First-principles data

Task: estimate the r2SCAN+rVV10 result for orthorhombic LaRhGe$_2$(130) (Cmcm).
Answer: E$_{surf}$ 1.51 J/m2

Q: What does r2SCAN+rVV10 give for ThCr2Si2-type SrCo$_2$Si$_2$(001) (spin-unpolarized)?
A: The E$_{surf}$ is 1.35 J/m2.

Q: What does r2SCAN meta-GGA give for tetragonal YMg$_2$Si$_2$(110) (P4/mmm)?
A: The E$_{surf}$ is 1.04 J/m2.

Q: What does r2SCAN+rVV10 give for cubic HfCu$_2$Zn(221) (Fm$\bar{3}$m)?
A: The E$_{surf}$ is 2.32 J/m2.

Q: What does r2SCAN+rVV10 give for tetragonal BaIr$_2$Ge$_2$(001) (I4/mmm) (alternative slab cut)?
A: The E$_{surf}$ is 1.14 J/m2.

Task: estimate the r2SCAN+rVV10 result for the (213) surface of Zn3Al (I4/mmm).
Answer: E$_{surf}$ 0.94 J/m2

Q: What does r2SCAN meta-GGA give for tetragonal CeMg$_2$Ga$_2$(101) (P4/mmm)?
A: The E$_{surf}$ is 1.17 J/m2.

Task: estimate the r2SCAN+rVV10 result for cubic La$_3$PbO(221) (Pm$\bar{3}$m).
Answer: E$_{surf}$ 1.09 J/m2

Task: estimate the r2SCAN meta-GGA result for the (001) surface of ThMg2Si2 (P4/mmm).
Answer: E$_{surf}$ 1.12 J/m2

Q: What does r2SCAN meta-GGA give for cubic Zn$_{16}$S$_{15}$Cl(110) (I$\bar{4}$3m)?
A: The E$_{surf}$ is 0.48 J/m2.

Q: What does r2SCAN meta-GGA give for cubic NbSi$_{31}$(211) (I$\bar{4}$3m)?
A: The E$_{surf}$ is 1.42 J/m2.

Q: What does r2SCAN meta-GGA give for cubic FeSi$_{31}$(411) (I$\bar{4}$3m) (spin-unpolarized) (remark: may be polar)?
A: The E$_{surf}$ is 1.46 J/m2.

Task: estimate the r2SCAN meta-GGA result for cubic Zn$_{16}$SeS$_{15}$(321) (I$\bar{4}$3m).
Answer: E$_{surf}$ 0.80 J/m2

Task: estimate the r2SCAN+rVV10 result for the (10-11) surface of Ba2AgO2Cl (R-3m).
Answer: E$_{surf}$ 0.69 J/m2

Q: What does r2SCAN+rVV10 give for cubic Au$_2$ZrAl(311) (Fm$\bar{3}$m) (remark: perhaps lowered by a distortion)?
A: The E$_{surf}$ is 1.60 J/m2.

Q: What does r2SCAN+rVV10 give for TiAl3-type TaNi$_3$(110) (spin-unpolarized)?
A: The E$_{surf}$ is 3.31 J/m2.

Task: estimate the r2SCAN+rVV10 result for the (331) surface of Heusler Cu2ZrAl (Fm-3m).
Answer: E$_{surf}$ 2.16 J/m2

Q: What does r2SCAN meta-GGA give for tetragonal Sc$_2$Au$_3$(112) (I4/mmm)?
A: The E$_{surf}$ is 1.32 J/m2.

Task: estimate the r2SCAN+rVV10 result for rhombohedral Ba$_2$CuO$_2$Br(0001) (R$\bar{3}$m).
Answer: E$_{surf}$ 0.58 J/m2

Q: What does r2SCAN+rVV10 give for trigonal BaGaSiH(11$\bar{2}$0) (P3m1)?
A: The E$_{surf}$ is 0.89 J/m2.

Task: estimate the r2SCAN meta-GGA result for cubic LiSc$_2$Tc(111) (Fm$\bar{3}$m).
Answer: E$_{surf}$ 1.26 J/m2

Task: estimate the r2SCAN meta-GGA result for cubic LiSc$_2$Os(331) (Fm$\bar{3}$m).
Answer: E$_{surf}$ 1.50 J/m2

Q: What does r2SCAN+rVV10 give for the (103) surface of CaCo2Si2 (I4/mmm) (no spin)?
A: The E$_{surf}$ is 1.82 J/m2.

Q: What does r2SCAN+rVV10 give for cubic Au$_2$HfAl(311) (Fm$\bar{3}$m)?
A: The E$_{surf}$ is 1.67 J/m2.

Task: estimate the r2SCAN+rVV10 result for cubic Sc$_3$AlO(111) (Pm$\bar{3}$m).
Answer: E$_{surf}$ 1.61 J/m2

Q: What does r2SCAN meta-GGA give for tetragonal LaMg$_2$Ge$_2$(111) (P4/mmm)?
A: The E$_{surf}$ is 0.90 J/m2.

Task: estimate the r2SCAN meta-GGA result for the (110) surface of LiPtIn2 (Fm-3m).
Answer: E$_{surf}$ 0.74 J/m2

Q: What does r2SCAN meta-GGA give for cubic ScAu$_2$Al(111) (Fm$\bar{3}$m)?
A: The E$_{surf}$ is 1.24 J/m2.

Task: estimate the r2SCAN+rVV10 result for the (331) surface of ZrCu2Zn (Fm-3m).
Answer: E$_{surf}$ 2.14 J/m2

Q: What does r2SCAN+rVV10 give for trigonal SrAlSiH(0001) (P3m1) (remark: may be polar)?
A: The E$_{surf}$ is 0.93 J/m2.

Q: What does r2SCAN+rVV10 give for trigonal BaAlSiH(11$\bar{2}$0) (P3m1)?
A: The E$_{surf}$ is 1.01 J/m2.

Task: estimate the r2SCAN+rVV10 result for AlB2-type vanadium diboride(10$\bar{1}$1) (P6/mmm).
Answer: E$_{surf}$ 2.47 J/m2